| crystal | space group | case | method | r2SCAN mean-field band gap underlying one-shot GW [eV] |
|---|---|---|---|---|
| CuPdO2 | Pmna | start: r²SCAN | DFT (r2SCAN) | 0.90 |
| WBO3 | R-3c | start: r²SCAN | DFT (r2SCAN) | 1.59 |
| MoBO4 | I41/amd | start: r²SCAN | DFT (r2SCAN) | 0.82 |
| Ca3CoN3 | P63/m | start: r²SCAN | DFT (r2SCAN) | 0.91 |
| Mg3VS4 | Pm-3m | start: r²SCAN | DFT (r2SCAN) | 1.89 |
| ilmenite-type NiMnO3 | R-3 | start: r²SCAN | DFT (r2SCAN) | 1.73 |
| spinel cobalt rhodium oxide | - | start: r²SCAN | DFT (r2SCAN) | 1.05 |
| monoclinic double perovskite Pb2CoTeO6 | P21/c | start: r²SCAN | DFT (r2SCAN) | 1.67 |